First-principles data

gas-phase reaction Ru(C6H6) + Si(NH2)4 → RuH(NHSi(NH2)3)(C6H6), second reactant: a molecular model of an amino group; surface modeled: silicon nitride by PBE0-D3(BJ)//ωB97X-D3(BJ) (ωB97X-V for some structures) (remark: not checked against measurements; another of the model's groups binds in the highest saddle, which may lie too low) → H(TS) − H(separated reactants) at 298 K on the triplet (S = 1) surface 1.7 kJ/mol
sinoite (Si<sub>2</sub>N<sub>2</sub>O), (O<sub>N</sub>–N<sub>O</sub>) defect complex, net charge -2 e by DFT-r2SCAN (remark: such values missed their lab check; the frozen core may make Si's shifts 10 to 20% too large) → initial-state ΔBE(Si 2p) vs. defect-free crystal (single atom at r = 1.3 Å from defect center) -1.84 eV, initial-state ΔBE(Si 2p) vs. defect-free crystal (single atom at r = 1.7 Å from defect center) -1.65 eV, initial-state ΔBE(Si 2p) vs. defect-free crystal (single atom at r = 2.4 Å from defect center) -1.61 eV, initial-state ΔBE(Si 2p) vs. defect-free crystal (single atom at r = 2.8 Å from defect center) -1.33 eV, initial-state ΔBE(Si 2p) vs. defect-free crystal (single atom at r = 3.2 Å from defect center) -1.30 eV, initial-state ΔBE(Si 2p) vs. defect-free crystal (single atom at r = 3.4 Å from defect center) -1.06 eV
bare RuAl (110) substrate, surface Al atom (bonded to 6 Ru and 2 Al, and to Mo of the adsorbate; 0.3 Å below the adsorbate-free surface's top heavy atom) beside intact adsorbed MoCl5, areal coverage of 1.00 per square nanometer by RPBE ΔSCF on r²SCAN+rVV10 geometries (remark: its lab check passed, but had no case like this; its calibration, in a metal, may not carry over; at best metastable, as a reacted form is lower) → BE(Al 2p3/2) relative to the Fermi edge with single-line experimental calibration 71.53 eV
gaseous Co(EtCp)2, name: bis(ethylcyclopentadienyl)cobalt by ωB97M-V//ωB97X-D3(BJ) (remark: not checked against measurements) → vertical electron affinity 0.23 eV, EA_adiab 0.80 eV, VDE of the anion 0.88 eV
cassiterite (SnO<sub>2</sub>), V<sub>O</sub> center, charge +1, spin 1/2, about C2v symmetry, nucleus: O with 3 Sn at 2.05 to 2.12 Å, 2.05 Å from the atom with the most spin by DFT-HSE06 → ¹⁷O HFC principal value A<sub>ii</sub> (lowest in magnitude) -104 MHz, intermediate-magnitude principal value of the ¹⁷O hyperfine tensor -106 MHz, oxygen-17 hyperfine interaction tensor eigenvalue farthest from zero -137 MHz, core-polarization contribution to the ¹⁷O isotropic hyperfine coupling constant 6.18 MHz
surface decomposition of CH<sub>3</sub>CH* to CH<sub>2</sub>CH* + H* on the Al termination of θ-CuAl<sub>2</sub>(001) by harmonic transition-state theory on optB88-vdW//rev-vdW-DF2 (remark: the same calculation in rev-vdW-DF2 missed its lab check on barriers) → 200 °C forward rate constant, log10(k/s⁻¹) -1.8, 300 °C forward rate constant, log10(k/s⁻¹) 0.7, 400 °C forward rate constant, log10(k/s⁻¹) 2.4, lg(k<sub>rev</sub>/s⁻¹) at 300 °C, site-normalised, unit coverages 1.2
hcp Ru(0001) – MnP-type PtSi(010) heterointerface, stacking from bottom to top, 16:3 coincidence cell, strain ≤ 2.5%, close-packed rows rotated by 8° from one crystal to the next by LAK + Landauer transport (remark: the same calculation in r2SCAN missed its lab check on sharp joins of pure metals; an idealized interface; a lower structure may exist) → areal resistance 2.34 fΩ m², mean electron reflectance for upward incidence from the lower Ru 84.6 %, mean electron reflection probability for incidence from the upper PtSi 37.5 %, Landauer G/A 0.2607 ×10¹⁵ S/m²
process MoCl<sub>3</sub>I(g) + e⁻ → MoCl<sub>2</sub>I(g) + Cl⁺(g) + 2e⁻ by r²SCAN-D4//ωB97X-D3(BJ) (remark: not checked against measurements) → thermodynamic threshold (T = 0 K) 16.73 eV
phosphosilicate glass (PSG) with P:Si = 1:8 (Si<sub>32</sub>P<sub>4</sub>O<sub>74</sub> model), reaction P-O + NH3 → P-NH2 + H-O of one molecule with one P-O bond, molecule-free starting geometry, one bond chosen for a low-lying saddle point: length 1.59 Å, target P attached to 4 O, departing O attached to 2 P at 132° relative to the bond by r²SCAN+rVV10 (remark: the glass is a bond-switching model) → attacked-P Bader charge 3.75 e, QTAIM charge of the leaving O atom -1.55 e
clean anatase-TiO<sub>2</sub>(101) slab, surface Ti atom (bonded to 5 O, and to N of the adsorbate; 0.5 Å below the adsorbate-free surface's top heavy atom) beside the adsorbed product of the step Hf(NMe2)4 → Hf(NMe2)3* + NMe2*, areal coverage of 0.86 per square nanometer by r²SCAN+rVV10 (remark: the product may have lower forms) → length of the shortest titanium–oxygen bond 1.87 Å, largest bonded Ti–O distance 2.14 Å, Ti–N bond length to the adsorbate 1.95 Å
one excess Na atom in hydrogenated a-SiCN at 39 at.% H, in the 0 charge state, mean over the most stable site of each cell by DFT-r2SCAN (remark: not checked against measurements; the glass is a bond-switching model; charge or spin leaves the guest in some cells; the glass settled further in some cells) → incorporation energy with respect to bulk Na 0.47 eV, dissolution energy with respect to a free Na atom -0.60 eV
56-degree asymmetric boundary where the (-1 1 -10) face of one C11b WSi<sub>2</sub> grain meets the (1 0 1) face of another by PBEsol + spin-orbit coupling + Landauer transport (remark: the same calculation in r2SCAN missed its lab check on pure metals' clean boundaries; a lower structure may exist; sensitive to the cell, as the crystal has few channels) → areal resistance 13.7 fΩ m², ⟨R⟩ for electrons impinging from the (-1 1 -10) grain 69.0 %, ⟨R⟩ for electrons impinging from the (1 0 1) grain 67.1 %, Landauer G/A 0.04961 ×10¹⁵ S/m²